Calculated properties

crystal; symmetry; theory; remark; energy of formation [eV per atom]
Hg4CBr4; I4/mmm; PET-OMat-S (machine-learned potential); -; 0.26
Hf2Si3C5; R3m; PET-MAD-S 1.6 (machine-learned potential); -; -0.17
Pd2Ag3Cu2Ga; Pmmm; PBE; -; -0.15
Ge3C; P-3m1; AM05; -; 0.54
CoNiAu2Sn4; P2/m; LDA; doubtful: it includes the strain energy of another functional's geometry; -0.26
Ta2CoNiSi2; R3m; PBE; doubtful: it includes the strain energy of another functional's geometry; -0.46
Mg2SbBr; R-3m; MACE-MPA-0 (machine-learned potential); -; -0.71
TiNi5; F-43m; r²SCAN+rVV10; -; -0.20
LiMo3S6; P-3m1; RPBE; doubtful: it includes the strain energy of another functional's geometry; -0.55
NaFe4Sb12; Im-3; PBE; -; -0.08
Sc2InGa3N6; Pm; MACE-MPA-0 (machine-learned potential); -; -0.59
HfTi2NbN4; P2/m; PBE; -; -1.51
BaLaAl2Ge2; Pmm2; LDA; doubtful: it includes the strain energy of another functional's geometry; -0.57
Hf2SiGeTe8; Pmmm; LAK; doubtful: it includes the strain energy of another functional's geometry; -0.13
Na2Sb2Ni2O7; C2/m; PBE+U; -; -1.42
CdMg6Se2Te5; R3m; LDA; -; -0.83
TiGeO4; Cmmm; PBEsol; doubtful; -2.46
TaNb2P3; Cm; PET-OMat-S (machine-learned potential); -; -0.96
Gd5Cu2In3; Cmcm; PBE+U; -; -0.30
Mg2SnSiAs4; I-4; SevenNet-0 (machine-learned potential); -; -0.32
K2SbNbO6; Fm-3m; r²SCAN; -; -2.26
Sc2YN3; Immm; SCAN; doubtful: it includes the strain energy of another functional's geometry; -2.11
Al2PAs; P213; PBEsol; doubtful: it includes the strain energy of another functional's geometry; -0.36
CdZnO2; R3m; PBEsol; doubtful: it includes the strain energy of another functional's geometry; -1.17